Computed values

According to r2SCAN+U+rVV10, (H3O)2LiTiF6 (C2/m) has a m(Ti) of 0.70 μB.
According to DFT (r2SCAN), Ni2CoGa (C2/m) has a m(Co) of 1.76 μB and a m(Ga) of -0.04 μB.
According to DFT (r2SCAN), LaMn2Ir3 (P6/mmm) has a m(La) of -0.06 μB and a m(Mn) of 3.49 μB.
At the r2SCAN+U level, PbNiCr2O8 (P-3m1) shows a m(Ni) of 1.69 μB and a m(Cr) of 0.05 μB.
According to DFT (r2SCAN), Ni5RuRh6 (Cmmm) has a m(Ru) of 0.66 μB.
At the DFT (r2SCAN) level, Ce4PaO10 (I4/m) shows a m(Ce) of 0.26 μB.
According to DFT (r2SCAN), Sc5NbCo6 (Immm) has a m(Nb) of -0.37 μB.
According to DFT (r2SCAN), Sc6CoBi2 (P-62m) has a m(Co) of 1.10 μB.
At the DFT (r2SCAN) level, Na3ZnF6 (P21/c) shows a m(Zn) of 0.30 μB.
At the r2SCAN+U level, KCaCeBr6 (P-31c) shows a m(Ce) of 1.01 μB.
According to DFT (r2SCAN), Fe3Ni (R-3m) has a m(Fe) of 2.86 μB and a m(Ni) of 0.93 μB.
According to DFT (r2SCAN), CoPt8Cu2 (C2/m) has a m(Co) of 2.30 μB.